DFT results

Calculations on a free-standing (111) slab of monoclinic (P21/c) HfO2 with 5 cation layers (after adsorption of 1 NH3 per 49 Å² on each of the two surfaces) with r²SCAN+rVV10 (remark: not checked against measurements) yield a surface stress along the cell's 7.26 Å edge (positive if tensile) of 4.60 N/m, a surface stress perpendicular to the cell's 7.26 Å edge (positive if tensile) of 1.75 N/m and a magnitude of the shear surface stress along the cell's 7.26 Å edge of 1.17 N/m.